Simulation summary

tetragonal AgCu in P4/nmm, (0 0 1)-oriented surface, t_film = 14.3 Å | PET-OMat-S (machine-learned potential) | γ_surf 0.87 J/m2
trigonal MnZnS₂ in P3m1, (11-20)-oriented surface, t_film = 3.8 Å | r²SCAN (remark: not the ground state) | γ_surf 0.45 J/m2
epsilon-FeSi in P2₁3, (0 0 1)-oriented surface, t_film = 11.1 Å | r²SCAN (remark: doubtful: it includes the strain energy of another functional's geometry) | γ_surf 2.71 J/m2
tetragonal RuCuAg in I4mm, (1 0 0)-oriented surface, t_film = 3.9 Å | GGA-PBEsol | γ_surf 1.81 J/m2
delafossite PtCoO₂, (11-20)-oriented surface, t_film = 5.6 Å | GGA-PBEsol | γ_surf 1.86 J/m2
tetragonal Hg₅S₄Se in I-4m2, (1 0 0)-oriented surface, t_film = 8.4 Å | MACE-MPA-0+D3(BJ) (machine-learned potential) | γ_surf 0.32 J/m2
rhombohedral NaNCO in R3m, (11-20)-oriented surface, t_film = 8.6 Å | r²SCAN | γ_surf 0.27 J/m2
hexagonal CoAg₂Sn₂ in P-6m2, (11-20)-oriented surface, t_film = 8.8 Å | GGA-PBE (remark: doubtful: it includes the strain energy of another functional's geometry) | γ_surf 0.76 J/m2
rock-salt InN in Fm-3m, (001) surface, 18.6 Å film | GGA-PBEsol | γ_surf 0.93 J/m2
rhombohedral PbCdSe₂ in R-3m, (11-20)-oriented surface, t_film = 6.2 Å | PET-OMAD-S (machine-learned potential) | γ_surf 0.53 J/m2
scheelite HfGeO₄, (0 0 1)-oriented surface, t_film = 5.3 Å | GGA-PBE | γ_surf 0.89 J/m2
GaAlO3 in R-3, (10-11) surface, 16.1 Å film | SevenNet-l3i5 (machine-learned potential) | γ_surf 1.61 J/m2
SiC3 in R3m, (11-20) surface, 5.6 Å film | GGA-PBEsol | γ_surf 1.41 J/m2
rhombohedral AgAl₄ in R-3m, (10-11)-oriented surface, t_film = 7.5 Å | vdW-DF2 (remark: doubtful: it includes the strain energy of another functional's geometry) | γ_surf 0.58 J/m2
cubic PaSO in F-43m, (1 1 0)-oriented surface, t_film = 8.4 Å | r²SCAN | γ_surf -0.76 J/m2
CsCrCl3 in C2/m, (100) surface, 12.4 Å film | GGA-PBEsol (remark: not the ground state) | γ_surf 0.12 J/m2
hexagonal Ti₂SiGe in P-6m2, (11-20)-oriented surface, t_film = 3.5 Å | GGA-PBEsol | γ_surf 1.60 J/m2
CaMgGe in F-43m, (110) surface, 14.4 Å film | GGA-PBE | γ_surf 0.70 J/m2
rhombohedral Pb₄CdSTe₄ in R3m, (11-20)-oriented surface, t_film = 6.6 Å | GGA-PBEsol | γ_surf 0.44 J/m2
orthorhombic V₂RuCoGe₂ in Pmn2₁, (1 0 0)-oriented surface, t_film = 7.6 Å | GGA-PBEsol | γ_surf 2.05 J/m2
GeSiO4 in C2221, (110) surface, 15.0 Å film | GGA-PBEsol | γ_surf 0.97 J/m2
anatase-type SnO2 in I41/amd, (001) surface, 20.8 Å film | GGA-PBEsol (remark: doubtful: it includes the strain energy of another functional's geometry) | γ_surf 1.69 J/m2
hexagonal MoP in P-6m2, (11-20)-oriented surface, t_film = 8.0 Å | DFT-LDA (remark: doubtful: it includes the strain energy of another functional's geometry) | γ_surf 2.85 J/m2
fluorite-type CoSi2 in Fm-3m, (110) surface, 7.5 Å film | r²SCAN (remark: doubtful: it includes the strain energy of another functional's geometry) | γ_surf 1.95 J/m2